In3PAs2 (I-4m2, No. 119) | GFN1-xTB (tight binding) | wavenumber of the lowest-lying optical phonon at the Brillouin zone centre (negative if imaginary) 23.44 cm⁻¹
hcp Al (P63/mmc, No. 194), +0.5% biaxial strain in the (0001) plane | r2SCAN | wavenumber of the lowest-lying optical phonon at the Brillouin zone centre (negative if imaginary) 160.8 cm⁻¹
Ti2CuAl (P4/mmm) | EAM (force field) | wavenumber of the lowest-lying optical phonon at the Brillouin zone centre (negative if imaginary) 67.32 cm⁻¹
half-Heusler MgAuSn | PBE | wavenumber of the lowest-lying optical phonon at the Brillouin zone centre (negative if imaginary) 124.8 cm⁻¹
Ge5Si (P3m1), at 1 GPa | PBE | wavenumber of the lowest-lying optical phonon at the Brillouin zone centre (negative if imaginary) 55.79 cm⁻¹
GeSi3 (P-4m2) | PET-OMAD-S (machine-learned potential) | wavenumber of the lowest-lying optical phonon at the Brillouin zone centre (negative if imaginary) 114.4 cm⁻¹
SrAg4SnO4 (C2) | MACE-MPA-0 (machine-learned potential) | wavenumber of the lowest-lying optical phonon at the Brillouin zone centre (negative if imaginary) 40.57 cm⁻¹
GaAlNP (P3m1) | PET-OMAD-S (machine-learned potential) | wavenumber of the lowest-lying optical phonon at the Brillouin zone centre (negative if imaginary) 112.0 cm⁻¹